Measurements on unstrained GaN (hexagonal, P63mc) find a band gap of 3.4 eV. GW (G0W0 from PBEsol) gives wurtzite GaN [P63mc] (+2.4% uniaxial strain along [11-20], other dimensions held) (remark: doubtful: the result may have an error that comes from the set-up or the analysis) a calculated electronic band gap of 2.80 eV.